Simulation summary

r²SCAN run on Ge on Ru's site in amorphous Ru72B28, mean over sites (remark: not checked against measurements; a learned potential made the glass; some hops end in hardly any well; some hops don't start from their lowest state; only 2 sites gave a value; sites were chosen for an easy hop of the host's atom) finished: barrier to hop into a neighbouring Ru vacancy = 0.76 eV
optB88-vdW on rev-vdW-DF2 geometries run on clean platinum (111) surface, ordered monolayer of the thiol C6H5F9S (R-SH → RS* + ½ H2, R = 1H,1H,2H,2H-perfluorohexyl), grafting density 2.5 molecules/nm², 1 per simulation cell (remark: this kind of calculation missed its lab check; such changes were mostly too negative; noisy by about 0.05 eV) finished: change in work function on coating = -0.72 eV
HSE06 run on dangling bond on a Ga atom back-bonded to two As and one O, near the interface between Al₂O₃ and In₀.₅Ga₀.₅As(001) terminated by cations, 0.5 Å into the In0.5Ga0.5As from interface 1, the upper cation-terminated (001) face of In0.5Ga0.5As against Al2O3, total charge 0, reaction: among the atoms of Ga• + NH3, a step that breaks N-H and forms Ga-H and Al-O (remark: one path at one site in one model; a more direct path may be much lower; an end point may not be fully relaxed; not checked against measurements) finished: energy of the transition state relative to the neutral dangling bond alone and NH3 in the gas = 1.56 eV
rev-vdW-DF2 run on Al(N(CH3)2)(CH3O) adsorbed on Al-terminated D023-ZrAl3(110) finished: net Bader charge on the adsorbate = -0.75 e, work function change on adsorption (one adsorbate per 1.47 nm²) = -0.75 eV, highest harmonic wavenumber of the adsorbate = 3008 cm-1